First-principles data

crystal & space group & theory & density of states within about 0.2 eV of the Fermi energy [states/eV per atom] & mean carrier speed at the Fermi energy [10⁵ m/s] \\
\hline
VZrCN & No. 160 & PBEsol & 0.440 & 4.075 \\
AuCu3 & R-3m & r2SCAN & 0.285 & 11.22 \\